First-principles data

Compound  Symmetry  System  Method  Remark  Result  expt.
SrCoCmSbO$_6$  Cm  -  r2SCAN+U  -  net moment 0.00 μB per formula unit  -
CaMg3Ag4  P4/mmm  -  DFT (r2SCAN)  -  calculated band gap 0.00 eV  -
TiAgAl6  P-6m2  -  DFT (r2SCAN)  -  states at the Fermi level 0.38 per eV per atom  -
Au$_3$CuLa$_2$Zn$_4$  P$\bar{4}$m2  -  DFT (r2SCAN)  -  volume 20.1 Å³/atom  -
Ca8Bi5S  I-4  -  r2SCAN+rVV10  -  nearest neighbours (Ca–S) 2.95 Å; nearest neighbours (Ca–Bi) 3.14 Å  -
Ni$_2$Si$_4$Ti$_3$  C2/m  -  DFT (r2SCAN)  -  unscreened plasma energy of free electrons 2.60 eV; least unscreened plasma energy over polarisations 2.19 eV; lowest plasmon 19.19 eV; sunlight absorbed by an opaque piece 46 %; daylight through a 10 nm film 26 %; width of hyperbolic range 0.00 eV  -
BaLa$_2$S$_4$  Pnma  -  r2SCAN+rVV10  -  energy above hull 0.0 meV/atom; cohesive energy 5.81 eV/atom; density 4.65 g/cm³  BaLa2S4 (Th3P4 type, I-43d): density 5.09 g/cm³ (X-ray density)
Ga$_3$Sr$_2$Zn$_2$  C2/m  -  DFT (r2SCAN)  -  reflectance (450 nm) 51 %; reflectance (550 nm) 52 %; reflectance (633 nm) 54 %; reflectance (650 nm) 54 %  -
Pr3RuCl3  Pnma  -  hybrid DFT (HSE06)  4f levels left out  calculated band gap 0.00 eV  -
La6SbAs2S3  C2/m  -  r2SCAN+rVV10  -  interband ε2 (3 eV) 6.1; interband ε2 (5 eV) 6.7  -
GdCoC  P42/mmc  155Gd Mössbauer spectrum  DFT (r2SCAN)  -  isomer shift against a source in SmPd3 (Gd) 0.38 mm/s; quadrupole coupling (Gd) -5.43 mm/s; field gradient Vzz (Gd) -12.3 ×10²¹ V/m²; field gradient's asymmetry (Gd) 0.00  -
Al$_4$GaTi  Cmc2$_1$  -  DFT (r2SCAN)  -  quadrupole coupling size (Ga) 13.7 MHz; highest NQR line (Ga) 7.60 MHz  -
EuF$_6$Fr$_3$  R$\bar{3}$m  -  DFT (r2SCAN)  -  field gradient Vzz (F) 0.60 ×10²¹ V/m²; field gradient's asymmetry (F) 0.56  -
YAlSn  Cmcm  -  DFT (r2SCAN)  -  interband ε2 (0.5 eV) 26; interband ε2 (0.75 eV) 37; interband ε2 (1 eV) 28; interband ε2 (1.25 eV) 25; interband ε2 (1.5 eV) 27; interband ε2 (2 eV) 24  -
MgPd$_2$Sn$_2$  Pmmn  -  DFT (r2SCAN)  metallic, and in good metals electrons carry most of the heat  bulk over shear modulus 2.68; longitudinal sound speed 4.30 km/s; transverse sound speed 2.15 km/s; mean sound speed 2.41 km/s; Debye temperature 265 K; minimum lattice thermal conductivity 0.66 W/(m K)  -
NiZn6  Cmcm  -  DFT (r2SCAN)  -  nearest neighbours (Ni–Zn) 2.42 Å  -
La$_6$Pt$_3$Ru  P2$_1$/c  -  DFT (r2SCAN)  -  states at Fermi level with spin-orbit coupling 0.61 per eV per atom; cohesive energy with spin-orbit coupling 5.29 eV/atom  -
Rb3LuP2S8  P21  -  r2SCAN+rVV10  -  field gradient Vzz (Lu) -12.5 ×10²¹ V/m²; field gradient's asymmetry (Lu) 0.39; quadrupole coupling size (Lu) 1057 MHz; highest NQR line (Lu) 223 MHz  -
Ag$_2$GaMg$_4$  R$\bar{3}$m  -  DFT (r2SCAN)  -  electrons per atom (filled shells, Ag 4d) 9.9; band centre from the Fermi level (filled shells, Ag 4d) -5.57 eV; electrons per atom (filled shells, Ga 4s) 1.7; band centre from the Fermi level (filled shells, Ga 4s) -6.37 eV; electrons per atom (filled shells, Ga 4p) 3.6; band centre from the Fermi level (filled shells, Ga 4p) -2.83 eV  -
LiSnSbCl6  P312  -  r2SCAN+rVV10  -  nearest neighbours (Li–Cl) 2.56 Å; nearest neighbours (Sb–Cl) 2.66 Å; nearest neighbours (Sn–Cl) 2.84 Å  -
MgPd$_{14}$Sn  P4/mmm  -  DFT (r2SCAN)  -  states at the Fermi level per eV per atom of its element (Pd 4d) 1.09; states at the Fermi level per eV per atom of its element (Sn 5s) 0.086; states at the Fermi level per eV per atom of its element (Sn 5p) 0.27  -
Ga$_2$H$_2$Sr  P$\bar{3}$m1  -  DFT (r2SCAN)  -  quadrupole coupling size (Ga) 19.3 MHz; highest NQR line (Ga) 9.66 MHz; field gradient Vzz (H) 0.59 ×10²¹ V/m²; field gradient's asymmetry (H) 0.00; quadrupole coupling size (H) 0.041 MHz; highest NQR line (H) 0.030 MHz  -
O$_8$PbRb$_2$Se$_2$  R$\bar{3}$m  -  DFT (r2SCAN)  -  distance to the next valence band 0.41 eV  -
ScCm$_2$NbO$_7$  Imma  -  DFT (r2SCAN)  -  net moment 0.00 μB per formula unit  -
Hf$_3$N$_4$  Pnma  -  r2SCAN shifted to the HSE06 gap  -  refractive index at long wavelengths 2.84; electronic permittivity 8.09; refractive index at 589 nm 3.07; birefringence at long wavelengths 0.123; birefringence at 589 nm 0.174; onset of direct absorption at 1 per μm 2.39 eV  -
Al$_3$Nb$_{12}$Sn  Pmmm  -  DFT (r2SCAN)  -  formation energy -0.23 eV/atom  -
Tl2Hg3Br8  C2/m  -  r2SCAN+rVV10  -  mean Bader charge (Tl) 0.72 e; mean Bader charge (Hg) 0.71 e; mean Bader charge (Br) -0.45 e  -
FePd$_4$  I4/m  -  DFT (r2SCAN)  -  unscreened plasma energy of free electrons 4.31 eV; least unscreened plasma energy over polarisations 3.97 eV; lowest plasmon 7.83 eV; plasmonic quality −ε1/ε2 at 633 nm 0.63; sunlight absorbed by an opaque piece 29 %; daylight through a 10 nm film 18 %  -
FeGe$_2$La  Cmmm  -  DFT (r2SCAN)  -  mean Bader charge (La) 1.51 e; mean Bader charge (Fe) 0.02 e; mean Bader charge (Ge) -0.76 e  -
BiCuTe2  Pnma  -  r2SCAN+rVV10 shifted to the HSE06 gap  -  calculated onset above band gap 0.49 eV; onset of direct absorption at 10 per μm 1.49 eV; direct absorption at 589 nm 47 per μm; efficiency of an ideal solar cell 0.5 μm thick by direct absorption 16.0 %  -
K$_2$LaTe$_4$Y  P2/m  -  hybrid DFT (HSE06)  -  calculated least direct gap 2.06 eV; calculated band gap with spin-orbit coupling 1.75 eV; calculated least direct gap with spin-orbit coupling 1.76 eV  -
GeMn$_3$Ni$_{12}$  P4/mmm  -  DFT (r2SCAN)  -  plasma frequency 4.32 eV; rms Fermi velocity 3.87 ×10⁵ m/s; resistivity times mean free path 12.2 ×10⁻¹⁶ Ω m²; lowest plasma frequency 4.02 eV; highest plasma frequency 4.46 eV; resistivity times mean free path along best axis 10.9 ×10⁻¹⁶ Ω m²  -